crystal; symmetry; theory; result
AlRh₉V₂; P4/mmm; r2SCAN; "shear elastic modulus 142 GPa; modulus of elasticity in tension 362 GPa; Poisson ratio 0.27; calculated density 10.8 g/cc; bulk modulus 262 GPa; universal anisotropy index (5G_V/G_R + K_V/K_R − 6) 0.44"
LiEuTiO4; Pbcm; r2SCAN; "NN Ti–O separation 1.77 Å; NN Li–O separation 1.98 Å; NN Eu–O separation 2.27 Å"